{"formula": "ordered K1.5Na0.5RuO4", "sg": "C2/c, #15", "xc": "DFT (r2SCAN)", "mh* along b [m0]": 5.3}
{"formula": "HfThN2Te", "sg": "P21/m, #11", "xc": "DFT (r2SCAN)", "mh* along b [m0]": 0.26, "effective mass of holes in the [101] direction [m0]": 1.6, "hole eff. mass (4° from [10−1]) [m0]": 5.2}